DFT results

1. RbCl2 (I4/mmm), on the lattice of CsCl2: PBEsol calculated smallest valence-to-conduction band gap at the same k-point 2.818 eV
2. triclinic TlHGeF$_6$ (P1), in the unit cell of TlHSnF$_6$: HSE06 calculated smallest valence-to-conduction band gap at the same k-point 6.536 eV